Simulation summary

Task: estimate the GGA-PBEsol result for the band of the Hf-O stretch of OH bonded to Hf (the highest in wavenumber of 3 such; one mode per cell) at the reacting site after the step O-Hf(C5H5)(OH)2* + H2O → O-Hf(OH)3* + CpH (earlier: HfCp(NMe2)3 binds at O-H and loses NMe2 as HNMe2, then H2O replaces the grafted group's NMe2 with OH, releasing HNMe2 (twice)) on α-cristobalite SiO2(101) surface with 4.9 single silanol groups per nm² (computational cell 1.6 nm² in area) (remark: the product may have lower forms).
Answer: average bond length for the stretching mode 1.906 angstrom

Task: estimate the r²SCAN+rVV10 result for the band of the Si-N stretch of NH2 bonded to Si (3 modes per cell) at the reacting site before the step N-H* + Si(nPr)(OMe)3 → N-Si(nPr)(OMe)2* + MeOH on (0001) surface of β-Si3N4 bearing 6.0 NH2 and 6.0 NH per square nanometer (computational cell 1.5 nm² in area).
Answer: average bond length for the stretching mode 1.728 angstrom and k∥ (Cartesian, interatomic, along the bond) 20.2 eV/Å²

Task: estimate the GGA-PBEsol result for the band of the Si-F stretch of F bonded to Si (mixed with the Si-F stretch of F bonded to Ru and Si; the lower in wavenumber of 2 such; one mode per cell) at the reacting site before the step F* + SiF3* → SiF4 (earlier: SiF4 dissociates at its bond to F) on bare Ru(0001) (1.0 nm² cell).
Answer: average bond length for the stretching mode 1.650 angstrom

Task: estimate the rev-vdW-DF2 result for the band of the Ge-H stretch of GeH bonded to Ge and two Si (one mode per cell) at the reacting site after the step SiH2* → SiH* + H* (bridging neighbouring atoms of two dimers in one row (Ge and Ge)) on Ge-topped Si(001)-2×1 surface, otherwise adsorbate-free (computational cell 2.4 nm² in area) (remark: the product may have lower forms).
Answer: average bond length for the stretching mode 1.557 angstrom

Task: estimate the GGA-PBEsol result for the band of the symmetric Al-C stretch of CH2 bonded to Al and C (mixed with the Hf-O stretch of OH bonded to Al and Hf; one mode per cell) at the reacting site after the step O-H* + AlEt3 → O-AlEt2* + C2H6 on hydroxylated monoclinic HfO2(-111), with 2.3 terminal OH and 2.3 bridging OH per nm² (1.3 nm² cell) (remark: the product may have lower forms).
Answer: average bond length for the stretching mode 2.004 angstrom